Calculated properties

1. Mo3ReS8 [Pmm2], -0.8% biaxial strain in the (010) plane: GFN1-xTB (tight binding) (remark: doubtful: it relaxed to a cell whose proportions differ from the given one's by over 8%) electronic DOS in a window of about ±0.4 eV centered on the Fermi energy 0.266 states/eV per atom, energy relative to the unstrained structure 1.326 meV per atom, mean in-plane stress (negative in compression) -1.441 GPa